Calculated properties

PBEsol run on trigonal Au9Ag2NiIn3 (space group #156) finished: electronic density of states near the Fermi level (within about 0.4 eV) = 0.437 states/eV per atom
PBEsol+U run on tetragonal HfZr2TiSe8 (space group #121) finished: calculated energy gap = 0.4 eV
PBE run on Zn4S3Se (space group R3m) finished: V/N = 21 Å3/atom
RPBE run on orthorhombic Ti2SnO (space group #65) finished: electronic density of states near the Fermi level (within about 0.2 eV) = 0.384 states/eV per atom, average v_F = 3.814 10⁵ m/s